InGa$_{2}$AsP$_{2}$ [Imm2], carriers: holes / a calculation of masses (PBEsol's bands fitted to HSE06's, with spin-orbit coupling) / assured hole Fermi surface complexity factor (HSE06): 1.5 / minimum vertical separation between the two highest valence bands near the VBM (HSE06): 0.11 eV